Computed values

Calculations on I41/amd TiO2 (anatase) as a freestanding (100) slab 12 cation layers thick (bare) with LDA on r²SCAN+rVV10 geometries (remark: not checked against measurements; these methods wrongly put other TiO2 phases below rutile) yield an energy difference ΔE relative to the bulk tetragonal rutile (P42/mnm) phase of 136.1 meV per cation and a bulk energy difference ΔE (parent crystal minus P42/mnm rutile) of -35.8 meV per cation.